Simulation summary

* cubic BeTe (110)/cubic InP (110) interface: r2SCAN+rVV10 with dielectric-dependent hybrid r2SCAN band edges (remark: this method missed its lab check) conduction band offset E_c(BeTe) − E_c(InP) 1.15 eV
* monoclinic Ga₂O₃ (100)/tetragonal MnO₂ (110) interface: r2SCAN+rVV10 with HSE06 band edges valence band offset E_v(Ga₂O₃) − E_v(MnO₂) 0.38 eV, conduction band offset E_c(Ga₂O₃) − E_c(MnO₂) 2.78 eV
* amorphous Zr0.6Zn0.4O1.6 on Si: dielectric-dependent PBE0 (remark: a learned potential made the glass; this method failed its lab check) calculated electronic band gap of the insulating layer 5.286 eV
* film of orthorhombic ScGe (010) on rhombohedral BaTiO₃ (112̄0): r2SCAN+rVV10 with HSE06 band edges (remark: this method failed a lab check: a barrier's change between two metals on one substrate) n-type barrier height 0.24 eV, p-type barrier height 3.43 eV